## 2×1 reconstructed (100) face of silicon with one OH and one hydrogen per dimer in a same-side arrangement along the row, after 0.8 OH groups per square nanometer are swapped for chlorine, recoil ejection of SiCl from the surface, COM kick to SiCl along the outward normal, E_recoil = 10.16 eV, 3 Si-Si bonds to slab, group's Si at depth 2.10 Å from topmost atom, A_cell = 1.18 nm², T = 0 K, one run
r²SCAN molecular dynamics results
upward displacement of the SiCl after 112.3 fs: 3.51 Å
upward displacement of the SiCl after 146.8 fs: 4.01 Å